LaMgZnGe<sub>2</sub> (space group I-4m2) / r2SCAN / formation energy: -0.58 eV per atom
Y<sub>3</sub>Zn<sub>4</sub>Sn<sub>2</sub> (space group C2/m) / r2SCAN / electrons per atom (filled shells, Sn 5p): 3.6 / band centre from the Fermi level (filled shells, Sn 5p): -2.42 eV
Sr<sub>4</sub>Zn<sub>3</sub>Al (space group Pmm2) / r2SCAN / plasma frequency: 3.34 eV / rms Fermi velocity: 4.29 ×10⁵ m/s / resistivity times mean free path: 20.5 ×10⁻¹⁶ Ω m² / lowest plasma frequency: 1.77 eV / highest plasma frequency: 4.34 eV / resistivity times mean free path along best axis: 12.9 ×10⁻¹⁶ Ω m²
HgZnTe2 (space group Cm) / r²SCAN+rVV10 / shear modulus: 18.3 GPa / Young's modulus: 48.7 GPa / Poisson ratio: 0.33 / density: 6.94 g/cm³ / hydrostatic bulk modulus: 47.4 GPa / universal anisotropy index: 0.91
Tb<sub>3</sub>ReB<sub>7</sub> (space group Cmcm) / r2SCAN / mean interband ε2 from 800 to 2500 nm: 19
Y<sub>2</sub>CrO<sub>6</sub> (space group C2/c) / r2SCAN / hole mass (along b): 1.9 m_e / hole mass (at 6° from c): 3.0 m_e / hole mass (at 6° from the normal to the bc plane): 13 m_e
C<sub>18</sub>H<sub>16</sub> (space group P2<sub>1</sub>/c) / r²SCAN+rVV10 / formation energy: 0.01 eV per atom
SrY6Te8 (space group Fm-3m) / r²SCAN+rVV10 (remark: metallic, and in good metals electrons carry most of the heat) / bulk over shear modulus: 1.71 / longitudinal sound speed: 4.17 km/s / transverse sound speed: 2.39 km/s / mean sound speed: 2.65 km/s / Debye temperature: 251 K / minimum lattice thermal conductivity: 0.50 W/(m K)
Hf<sub>2</sub>Pd<sub>3</sub>Cu<sub>3</sub> (space group R32) / r2SCAN / states at the Fermi level per eV per atom of its element (Hf 5d): 0.87 / states at the Fermi level per eV per atom of its element (Pd 4d): 0.20 / states at the Fermi level per eV per atom of its element (Cu 3d): 0.093
Hf2ON2 (space group P1) / r²SCAN shifted to the HSE06 gap / onset of direct absorption at 1 per μm: 3.60 eV / theoretical onset above band gap: 0.57 eV / onset of direct absorption at 10 per μm: 4.16 eV / direct absorption at 589 nm: 0.00 per μm / efficiency of an ideal solar cell 0.5 μm thick by direct absorption: 1.3 %
LaMn<sub>2</sub>C<sub>2</sub> (space group Fddd) / r2SCAN (remark: metallic, and in good metals electrons carry most of the heat) / bulk over shear modulus: 2.64 / longitudinal sound speed: 5.02 km/s / transverse sound speed: 2.52 km/s / mean sound speed: 2.82 km/s / Debye temperature: 357 K / minimum lattice thermal conductivity: 1.0 W/(m K)
MgHgSe<sub>2</sub> (space group C2/m) / r²SCAN+rVV10 / bulk over shear modulus: 1.93 / longitudinal sound speed: 2.95 km/s / transverse sound speed: 1.63 km/s / mean sound speed: 1.82 km/s / Debye temperature: 187 K / minimum lattice thermal conductivity: 0.41 W/(m K)